| compound | space group | case | theory | remark | ⟨τph-def⁻¹⟩ at 0.5 THz (IFC perturbation only) [ns⁻¹] | ⟨τph-def⁻¹⟩ at 1 THz (IFC perturbation only) [ns⁻¹] |
|---|---|---|---|---|---|---|
| indium gallium zinc oxide | R3m, No. 160 | Ta on the Zn site, ordered approximant, net defect charge +3 e, 1×10²⁶ defects/m³, e-ph scattering omitted | r²SCAN + T-matrix and Boltzmann transport | this method missed its lab check on dopants that give free carriers; the defect's scattering is probably a little low; the real, disordered material conducts heat much less well | 0.058 | 1.5 |